First-principles data

a-SiO2 with 4.1 surface OH sites per nm², band of the Hf-N stretch of N bonded to two C and Hf (mixed with the rock of CH3 bonded to N; the higher in wavenumber of 2 such; one mode per cell) at the reacting site before the step O-H* + O-Hf(C5H5)(NMe2)2* → (O)2Hf(C5H5)(NMe2)* + HNMe2 (earlier: HfCp(NMe2)3 binds at O-H and loses NMe2 as HNMe2), 1.5 nm² cell by DFT-PBEsol (remark: such values missed their lab check in r2SCAN+rVV10; one small patch, and a learned potential made the glass) → band position (harmonic approximation) 529 cm⁻¹
hydroxylated (001) face of monoclinic-phase HfO2 with bridge-bonded OH at an areal density of 7.6 nm⁻², band of the Hf-Cl stretch of Cl bonded to Hf (2 modes per cell) at the reacting site after the step O-H* + HfCl4 → O-HfCl3* + HCl, 1.1 nm² cell by rev-vdW-DF2 (remark: such values missed their lab check in r2SCAN+rVV10; the product may have lower forms) → intensity-weighted mean harmonic frequency 325 cm⁻¹
bare Si(001)-2×1, band of the Ge-H stretch of GeH bonded to three Si (one mode per cell) at the reacting site after the step GeH4(g) → GeH3* + H* (at neighbouring atoms of two dimers in one row (bare Ge and bare Ge)), 2.4 nm² cell by rev-vdW-DF2 (remark: the product may have lower forms) → band position (harmonic approximation) 1959 cm⁻¹
clean (0001) surface of the β polymorph of Si3N4, band of the umbrella of CH3 bonded to N (4 modes per cell) at the reacting site after the step Hf(NEtMe)4 → Hf(NEtMe)3* + NEtMe*, 1.5 nm² cell by rev-vdW-DF2 (remark: such values missed their lab check in r2SCAN+rVV10; the product may have lower forms) → intensity-weighted mean harmonic frequency 1387 cm⁻¹
otherwise H-terminated Ge(001)-2×1, band of the umbrella of SiH3 bonded to Ge (2 modes per cell) at the reacting site after the step Si2H6(g) → SiH3* + SiH3* (at the two atoms of one dimer (bare Ge and bare Ge)), 2.6 nm² cell by rev-vdW-DF2 (remark: the product may have lower forms) → intensity-weighted mean harmonic frequency 820 cm⁻¹
clean Si0.25Ge0.75(001)-2×1, band of the rock of GeH3 bonded to Si (mixed with the motion of the slab's own bonds; 2 modes per cell) at the reacting site after the step GeH4(g) → GeH3* + H* (at the two atoms of one dimer (bare Si and bare Si)), 2.5 nm² cell by rev-vdW-DF2 (remark: the product may have lower forms) → intensity-weighted mean harmonic frequency 447 cm⁻¹
HfZrO4 (Pc), interstitial H next to interstitial H, polar orthorhombic phase, Hf and Zr in alternate (001) planes, charge 0, C1 symmetry, local vibrational mode: the 4th highest of 4, mainly a rattling of the whole H2 molecule by DFT-r2SCAN → harmonic wavenumber ν̃ 950 cm⁻¹
wurtzite GaN (P63mc), N on Ga's site, charge +2, Cs symmetry, local vibrational mode: the 7th highest of 7, mostly of atoms other than the defect's N, in a phonon gap by DFT-r2SCAN (remark: its lab check passed, but had no case like this) → harmonic wavenumber ν̃ 417 cm⁻¹, harmonic frequency ω with nitrogen-15 substituted for the defect's nitrogen-14 atom 416 cm⁻¹